Calculated properties

Compound & Symmetry & Case & Functional & Remark & ²⁹Si A-tensor principal component of least magnitude [MHz] & ²⁹Si A-tensor principal component of second-largest magnitude [MHz] & Silicon-29 hyperfine interaction along the principal axis of strongest coupling [MHz] \\
\hline
sinoite (disilicon dinitride oxide) & - & C-C pair (CN–CN), charge -1, spin 1/2, about C1 symmetry, nucleus: Si with 1 O at 1.64 Å, 2 N at 1.74 to 1.75 Å and 1 C at 1.76 Å, 4.47 Å from the atom with the most spin & HSE06 & the isotropic part lacks core polarization & -13.9 & -14.8 & -23.0 \\
4H-carborundum & - & C-O pair (CSi–OC), 4H polytype, charge +1, spin 1/2, on the hexagonal site of C and the quasi-cubic site of Si, about Cs symmetry, nucleus: Si with 4 C at 1.87 to 1.93 Å, 3.04 Å from the atom with the most spin, mean of 2 alike & HSE06 & the isotropic part lacks core polarization & -13.2 & -13.9 & -20.0 \\
c-elemental silicon & - & Te-F pair (Te_Si–F_i), charge 0, spin 1/2, about C3v symmetry, nucleus: Si with 1 F at 1.72 Å, 3 Si at 2.36 Å and 1 Te at 2.90 Å, 4.5 Å from the atom with the most spin & HSE06 & the cell is far too small for this state; sensitive to the k-mesh; rough, as it's sensitive to the k-mesh; the isotropic part lacks core polarization & -32.5 & -32.7 & -32.7 \\
beta-Si3N4 & P63/m & Rh on Si's site, charge -1, spin 1, about C1 symmetry, nucleus: Si with 4 N at 1.66 to 1.75 Å, 3.11 Å from the atom with the most spin & HSE06 & the isotropic part lacks core polarization & -5.07 & -6.39 & -7.30 \\
zinc-blende GeSi & - & Mn interstitial (Mn_i), an ordered alloy, charge 0, spin 3/2, about C3v symmetry, nucleus: Si with 4 Ge at 2.38 to 2.40 Å, 4.64 Å from the atom with the most spin, mean of 3 alike & HSE06 & the ground state is unsure; the isotropic part lacks core polarization & -2.96 & -3.22 & -4.31 \\
zirconium(IV) silicate & I4_1/amd & Al-F pair (AlSi–FO), charge -1, spin 1/2, about Cs symmetry, nucleus: Si with 4 O at 1.61 to 1.63 Å, 3.67 Å from the atom with the most spin, mean of 2 alike & HSE06 & the isotropic part lacks core polarization & 0.08 & 0.85 & -1.34 \\
low quartz (silicon(IV) oxide) & - & Cd replacing Si (CdSi), charge -1, spin 1/2, about C1 symmetry, nucleus: Si with 4 O at 1.60 to 1.66 Å, 1.66 Å from the atom with the most spin & HSE06 & the isotropic part lacks core polarization & 36.9 & 39.9 & 40.2 \\
cubic yttrium sesquioxide & Ia-3 & Al-Si pair (AlY–SiY), charge 0, spin 1/2, on the Y site with 6 O at a mean 2.28 Å and the Y site with 6 O at a mean 2.28 Å, about C1 symmetry, nucleus: Si with 4 O at 1.66 to 1.69 Å, part of the defect, 3.81 Å from the atom with the most spin & HSE06 & this charge is never the stable one; the isotropic part lacks core polarization & -17.6 & -17.8 & -19.7 \\
hafnon (hafnium(IV) silicate) & - & Si-H pair (Si_Hf–H_i), charge +2, spin 1/2, about C1 symmetry, nucleus: Si with 5 O at 1.68 to 1.92 Å and 1 Si at 2.51 Å, part of the defect, 3.18 Å from the atom with the most spin & HSE06 & the isotropic part lacks core polarization & 0.07 & 1.13 & 1.28 \\
h-boron nitride & - & Si-vacancy pair (SiB–VB), at the measured lattice, charge -3, spin 1/2, about C1 symmetry, nucleus: Si with 3 N at 1.69 to 1.80 Å, part of the defect and with the most spin & HSE06 & the isotropic part lacks core polarization & -662 & -665 & -840 \\